Computed values

vdW-DF-cx gives MgCu2O3 (space group Pmmn) a density of electronic states g(E) within roughly 0.4 eV on either side of the Fermi level of 0.360 states/eV per atom.
HSE gives ScAg4 (space group I4/m) a density of electronic states g(E) within roughly 0.4 eV on either side of the Fermi level of 0.292 states/eV per atom and a maximum zone-centre phonon frequency ω_max of the modelled cell of 207.8 cm-1.
r²SCAN gives Co₂Ge₂Y (space group Fmmm, no. 69) a density of electronic states g(E) within roughly 0.4 eV on either side of the Fermi level of 0.605 states/eV per atom.
GGA-PBEsol predicts that Cr₂MnMo₃V₆ (space group Cmmm, no. 65) has a density of electronic states g(E) within roughly 0.4 eV on either side of the Fermi level of 0.763 states/eV per atom, a Hill-averaged shear modulus G_H of 83.93 GPa, a Young's modulus (Voigt–Reuss–Hill average) of 225.8 GPa, a maximum zone-centre phonon frequency ω_max of the modelled cell of 337.9 cm-1, an enthalpy of mixing ΔH_mix from the P4/mmm end members V₂MoCr and V₂MoMn of -6.382 meV/atom and a Poisson's ratio from the Hill-averaged bulk and shear moduli of 0.345.
HSE gives Mo₈NbTaW₂ (space group P-1, no. 2) ((100) biaxial strain, ε = +2.4%) a density of electronic states g(E) within roughly 0.4 eV on either side of the Fermi level of 0.384 states/eV per atom and a half-trace of the in-plane stress tensor (compression negative) of 9.987 GPa.
r²SCAN gives PbRh₄Si₃Sr₄ (space group I4mm, no. 107) a density of electronic states g(E) within roughly 0.4 eV on either side of the Fermi level of 0.510 states/eV per atom.
GGA-PBEsol predicts that FeInRh₂ (space group R-3m, no. 166) ((0001) biaxial strain, ε = +2%) (remark: not the ground state) has a density of electronic states g(E) within roughly 0.4 eV on either side of the Fermi level of 0.931 states/eV per atom, a maximum zone-centre phonon frequency ω_max of the modelled cell of 215.1 cm-1, a largest single-site spin moment (m_max) of 3.329 Bohr magnetons, an energy difference ΔE with respect to the unstrained lattice of 11.98 meV/atom and a half-trace of the in-plane stress tensor (compression negative) of 6.405 GPa.
DFT-LDA predicts that Ta3AlB8 (space group P6/mmm) has a density of electronic states g(E) within roughly 0.4 eV on either side of the Fermi level of 0.228 states/eV per atom.
optB88-vdW gives Ge₃SiTa₄Ti₄ (space group Amm2, no. 38) (+2.4% (100) biaxial strain, out-of-plane dimension fixed) a density of electronic states g(E) within roughly 0.4 eV on either side of the Fermi level of 0.660 states/eV per atom.
SCAN+rVV10 gives Cu₂S₃TeV (space group Cm, no. 8) a density of electronic states g(E) within roughly 0.4 eV on either side of the Fermi level of 0.425 states/eV per atom and an enthalpy of mixing ΔH_mix from the P-42m end members Cu₂VS₄ and Cu₂VTe₄ of -17.11 meV/atom.
BLYP gives TiPdGe (space group Pnma) a density of electronic states g(E) within roughly 0.4 eV on either side of the Fermi level of 0.498 states/eV per atom.
GGA-PBEsol gives LaSbSiSn (space group Pmmm, no. 47) (remark: doubtful) a density of electronic states g(E) within roughly 0.4 eV on either side of the Fermi level of 0.587 states/eV per atom.
r²SCAN predicts that Pt3Au6ZnHg2 (space group Cmm2) (-2% biaxial strain in the (100) plane) has a density of electronic states g(E) within roughly 0.4 eV on either side of the Fermi level of 0.290 states/eV per atom and a half-trace of the in-plane stress tensor (compression negative) of -1.988 GPa.
HSE gives Sc₃Ti₃W₂Zn₄ (space group I4/mmm, no. 139) a density of electronic states g(E) within roughly 0.4 eV on either side of the Fermi level of 0.649 states/eV per atom, an electron spin polarization in an energy window around E_F of 6.92 % and a largest single-site spin moment (m_max) of 1.468 Bohr magnetons.
rVV10+SOC gives Se₂VZn (space group P-4m2, no. 115) a density of electronic states g(E) within roughly 0.4 eV on either side of the Fermi level of 0.653 states/eV per atom, a largest single-site spin moment (m_max) of 2.402 Bohr magnetons and a largest orbital moment magnitude on any atom of 0.018 Bohr magnetons.
HSEsol+SOC predicts that Sn3Bi2Se6 (space group P-31m) has a density of electronic states g(E) within roughly 0.4 eV on either side of the Fermi level of 0.135 states/eV per atom.